ωB97M-V/SMD//B3LYP-D4 predicts that the reaction of SiHF$_{2}$-SiH$_{3}$ with H$_{2}$O$_{2}$/HCl in water (Si-Si bond oxidation, silicon cluster model) (3 further explicit waters, etchant at 1 mol/L, its parts already together, multistep oxidation) (remark: this method missed its lab check) has a ΔE$_{el}$(separated reactants → reactant complex) of -30.5 kJ/mol, an E$_{el}$(TS1) − E$_{el}$(separated reactants) for Si–O bond formation with H transfer of -4.8 kJ/mol, an electronic energy change on forming the intermediate adduct from the isolated reactants of -5.2 kJ/mol, an electronic energy of the second transition state relative to the separated reactants (2 Si-O bonds form, Si-Si breaks, O-O breaks and H transfer) of 23.6 kJ/mol and an electronic energy ΔE of the product complex referenced to the free reactants of -591.4 kJ/mol.

PBEsol predicts that random substitution of zirconium by silicon in ZrSi$_{2}$ in Cmcm (11.8 per 100 lattice sites, or 35% of the Zr sites) (remark: the lattice partly rebuilt itself on relaxing; not fully relaxed) has a N(E$_{F}$) of 0.31 states/(eV atom).

HSE06 on r2SCAN+rVV10 geometries gives sphalerite-structure GaN:(Be,Si) with 25 at.% Be and 25 at.% Si relative to all cations (stress-free, one quasi-random Ga24Be12Si12N48 cell) (remark: this method missed its lab check) a calculated energy band gap (counting any defect levels) of 4.09 eV.

r2SCAN predicts that a substitutional S impurity next to a substitutional S impurity (SGe–SGe) in diamond-cubic Ge (at the measured lattice, charge +2, D3d symmetry, atom: the other of the defect's two S, with 3 Ge as neighbours) has a single-atom spring constant k$_{max}$ along the stiffest direction with all other atoms clamped of 8.50 eV/Å², an on-site force constant along the intermediate principal axis (all other atoms fixed) of 8.49 eV/Å² and an on-site IFC (softest axis, other atoms fixed) of 4.40 eV/Å².

r2SCAN molecular dynamics gives one impact of a neutral 25 eV Ar atom on bare Ru(0001) (incident along the normal, on a line that passes 1.49 Å from Ru at the top and 1.54 Å from Ru at the top, slab at 0 K, depths below the host's highest atom, negative above it) (remark: one trajectory, not a mean) a ΔE$_{pot}$(t = 1.2 fs) of -0.03 eV, a ΔE$_{pot}$(t = 7.1 fs) of 0.01 eV, a ΔE$_{pot}$(t = 13 fs) of 0.37 eV, a ΔE$_{pot}$(t = 19 fs) of 1.80 eV, a ΔE$_{pot}$(t = 25.4 fs) of 7.21 eV and a ΔE$_{pot}$(t = 31.9 fs) of 16.02 eV.

rev-vdW-DF2 gives the reaction Me-amd* → CH3CNCH3* + CH3N* on Sc/Si-terminated ScSi(010) (axes c < a < b) (Me-amd: N,N'-dimethylacetamidinate) (remark: not checked against measurements) a reaction energy relative to isolated adsorbed species, without coadsorbate interactions of 0.76 eV.

optB88-vdW on rev-vdW-DF2 geometries predicts that an ordered monolayer of the phosphonic acid C11H26NO3P (R-PO(OH)2 → RPO3H* + ½ H2, R = 11-aminoundecyl) on clean platinum (111) surface (4.28 molecules per nm², 2 per cell) (remark: this kind of calculation missed its lab check; such changes were mostly too negative; noisy by about 0.05 eV) has a work function change upon coating of -2.83 eV.

HSE06 predicts that In on Hf's site near the interface of amorphous HfO2 on amorphous InGaZn4O7 (6.0 Å into the amorphous HfO2 from interface 2, at a site bonded to 6 O) (remark: one site in one model; a metastable level; involves a charge at which the stack's own anions bond to each other; this method missed its lab check) has a (+1/0) charge transition level above the VBM of amorphous InGaZn$_{4}$O$_{7}$ of 2.07 eV, a trap depth below the conduction band of amorphous InGaZn$_{4}$O$_{7}$, +1/0 transition of 0.40 eV, a (+1/0) charge transition level above the VBM of amorphous HfO$_{2}$ of 1.92 eV and a trap depth below the conduction band of amorphous HfO$_{2}$, +1/0 transition of 3.64 eV.

r2SCAN molecular dynamics gives the recoil ejection of HfS from the surface of reconstructed bare monoclinic HfO$_{2}$(001) with O then replaced by S at 8.5 per nm² (kick along the outward normal to the group HfS as a whole with ligands that it shared with its neighbours, which has 2 Hf-O, 3 Hf-S and 1 S-Hf bonds to the surface and whose Hf lies 1.38 Å below the highest atom, 1.06 nm² cell at 0 K) (remark: not checked against measurements) an estimated outward kinetic energy of the ejected HfS$_{2}$ after a recoil of 15.58 eV of 0.56 eV and an estimated outward kinetic energy of the ejected HfS$_{2}$ after a recoil of 20.9 eV of 5.93 eV.

G0W0@ωB97X-D3(BJ)//ωB97X-D3(BJ) predicts that gaseous SiMe3(NHMe) (name: trimethyl(methylamino)silane) (remark: not checked against measurements) has an electron binding energy of occupied level 10, numbered downward from the highest with degenerate levels taken together of 21.6 eV, an electron binding energy of occupied level 11, numbered downward from the highest with degenerate levels taken together of 22.0 eV, an electron binding energy of occupied level 12, numbered downward from the highest with degenerate levels taken together of 22.9 eV and an electron binding energy of occupied level 13, numbered downward from the highest with degenerate levels taken together of 27.0 eV.

LAK on r2SCAN geometries gives an In atom (bonded to 6 O; 3.89 Å from the defect) at an O vacancy holding one H (charge -1; as H on metal; the missing O was bonded to 2 In and 1 Ga; nearest metals In at 1.6 Å, Ga at 1.8 Å, In at 2.5 Å, Ga at 3.1 Å and Ga at 3.3 Å) in a-InGaO (In:Ga = 1:2) (remark: such values missed their lab check, which had only other elements; a learned potential made the glass; metals trap two of the electrons, and in HSE06 such forms are almost never as stable as charge +1) a quadrupole coupling constant C_Q of ¹¹⁵In of -147 MHz.

PBEsol gives polar orthorhombic (Pca21) HfO2 with Y on 3.12% of the cation sites and P on 3.12% of the cation sites (stress-free, one quasi-random Hf30YPO64 cell) an orientationally averaged static dielectric constant, clamped cell of 22.7, a static relative permittivity ε$_{r}$ along the long axis a at constant strain of 19.9, a static dielectric constant along b at fixed strain of 24.4 and an ε$_{c}$ at fixed strain (static, polar axis) of 23.8.

CCSD(T)//ωB97X-D3(BJ) gives the gas-phase dissociative ionization e⁻ + LaH(NMe2)2 → LaH(NMe2) + NMe2⁺ (rearranged) + 2 e⁻ (remark: not checked against measurements) a thermochemical threshold at 0 K of 9.35 eV.

RPBE predicts that Ta substituting for Al at the (211) twin boundary in θ-CuAl2 (one solute atom per 0.74 nm²) (remark: not checked against measurements) has a Rice-Wang change in work of separation per solute atom, solute at its most stable site on either fracture surface (negative if embrittling) of 0.56 eV.

HSE06 on r2SCAN geometries gives a Ga atom (bonded to 6 O; 3.94 Å from the defect) at interstitial H (charge -1; as H on metal; nearest metals Ga at 1.7 Å, Ga at 1.8 Å, Ga at 2.6 Å, Ga at 2.9 Å and Ga at 3.2 Å) in amorphous Ga2O3 (remark: such values missed their lab check; a learned potential made the glass; usually not the lowest form at this charge) a ⁷¹Ga quadrupolar coupling constant C_Q of -21.7 MHz.

a mean-field microkinetic model on RPBE//rev-vdW-DF2 (worse than guessing on published processes) gives the thermal ALD process for Ti5Si3 with TiI4 as the first precursor and SiH4 as the second reactant on Si- and Ti-co-terminated Ti5Si3(0001) (doses: 10 Pa for 2 s then 100 Pa for 10 s, with 5 s purges) (remark: this model missed its lab check; self-limited growth; the amount may depend on the film's assumed reach) a net number of Si atoms deposited per unit area per cycle at 200 °C of 0.42 atoms/nm² and a net number of Ti atoms deposited per unit area per cycle at 200 °C of 0.66 atoms/nm².

r2SCAN predicts that an O atom (bonded to 1 In and 3 Zn; to 2 In and 2 Zn without the defect; 3.31 Å from the defect) at an O vacancy (charge 0; the missing O was bonded to 1 In and 3 Zn; nearest metals Zn at 1.7 Å, Zn at 1.9 Å, Zn at 2.0 Å, In at 2.6 Å and Zn at 3.1 Å) in a-InZnO (In:Zn = 1:5) (remark: not checked against measurements; a learned potential made the glass; it may ionize in a larger cell; with the core hole its sign may differ) has an initial-state chemical shift of the O 1s binding energy from its mean in the defect-free film of -0.70 eV and an O 1s binding energy shift without final-state effects, relative to the same atom in the absence of the defect of -0.29 eV.

ωB97X-D3(BJ) predicts that the transition state of the gas-phase ligand exchange Sc(Me-amd)Cp2 + SiH3N(CH3)2 → Sc(N(CH3)2)Cp2 + SiH3N(C(CH3)(NCH3))(CH3) (singlet path, step 1 of 2; Me-amd: N,N'-dimethylacetamidinate) has an imaginary frequency magnitude of 59 cm^-1 and a sum of Hirshfeld charges on the atoms of the first reactant of -0.12 e.

LDA on r2SCAN+rVV10 geometries predicts that a shorted capacitor of monoclinic (P21/c) ZrO2 (001) between Ta-ended TaN(111) electrodes (8 cation planes thick, clamped to the polar phase's lattice, twofold axis a along the polar phase's long axis, rock-salt TaN strained to fit the film, abrupt single-domain model) (remark: the same calculation in HSE06 missed its lab check; a band edge may be pinned at the Fermi level) has a Φ$_{Bn}$ averaged over both interfaces of 0.19 eV and a hole injection barrier averaged over the top and bottom electrodes of 3.43 eV.

HSE06 predicts that a vacant Al site near the interface of Si$_{3}$N$_{4}$ on both polar faces of Al$_{0.25}$Ga$_{0.75}$N (1.4 Å into the Al0.25Ga0.75N from interface 2, the N face, (000-1), of Al0.25Ga0.75N against Si3N4, at a site bonded to 4 N) (remark: one site in one model; a metastable level; includes a wider rearrangement of the stack; this method missed its lab check) has a vertical CTL from q = +3 to q = +2 with respect to the Al$_{0.25}$Ga$_{0.75}$N VBM of 2.32 eV, a Franck-Condon shift in the final state of the +3 → +2 charge transition of 0.97 eV, a vertical CTL from q = +2 to q = +3 with respect to the Al$_{0.25}$Ga$_{0.75}$N VBM of 0.46 eV, a Franck-Condon shift in the final state of the +2 → +3 charge transition of 0.89 eV and a configuration coordinate displacement ΔQ for the +3/+2 transition of 2.8 amu^½ Å.

HSE06-D3(BJ) on r2SCAN+rVV10 geometries predicts that a bilayer of HfSSe (S-Hf-Se from the bottom) on HfSSe (Se-Hf-S from the bottom) midway between AcB CbA and AcB AcB stacking (sites lettered from the bottom, anions in capitals) (remark: not checked against measurements; sensitive to the layer spacing, which this method didn't relax) has an energy relative to the AcB CbA stacking of 4.81 meV per unit cell.

r2SCAN gives cleavage fracture on a (001) plane decorated with F_Si substitutional defects in MoSi$_{2}$ in I4/mmm (C11b structure, 2.44 F per nm² or 1 per 4 primitive cells of the plane, neutral cell, cut between atomic planes 1.33 Å apart, with Si outermost on both sides) a rigid decohesion energy at an opening of 0.25 Å of 0.364 J m⁻², a rigid decohesion energy at an opening of 0.45 Å of 0.926 J m⁻², a rigid decohesion energy at an opening of 0.52 Å of 1.138 J m⁻², a rigid decohesion energy at an opening of 0.65 Å of 1.528 J m⁻², a rigid decohesion energy at an opening of 0.9 Å of 2.218 J m⁻² and a rigid decohesion energy at an opening of 1.4 Å of 3.211 J m⁻².

r2SCAN gives a Zn atom (with a share of the trapped electrons; neighbours O at 1.99, 2.02 and 2.03 Å; nearest metal Zn at 2.61 Å; 1.51 Å from the defect) at an O vacancy (charge 0; the missing O was bonded to 4 Zn; nearest metals Zn at 1.5 Å, Zn at 1.6 Å, Zn at 1.9 Å, Zn at 2.2 Å and Zn at 3.1 Å) in a-GaZnO (Ga:Zn = 1:2) (remark: not checked against measurements; a learned potential made the glass; with the core hole its sign may differ) an initial-state chemical shift of the Zn 1s binding energy from its mean in the defect-free film of 1.02 eV and a Zn 1s binding energy shift without final-state effects, relative to the same atom in the absence of the defect of 0.98 eV.

r2SCAN+rVV10//rev-vdW-DF2 predicts that the decomposition of surface-bound CH$_{3}$CH(CH$_{3}$)OH to surface-bound CH$_{3}$C(CH$_{3}$)OH and H on Mo(110) with 4.5 coadsorbed N(CH$_{3}$)$_{2}$ per nm² (1.12 nm² cell) (remark: the same calculation in rev-vdW-DF2 missed its lab check on clean surfaces' barriers; the layer rearranges into a higher form than its reference, and a lower one may exist) has a barrier height from the adsorbed reactant to the transition state of 1.72 eV and a transition-state energy referenced to the vapour-phase reactant of 1.35 eV.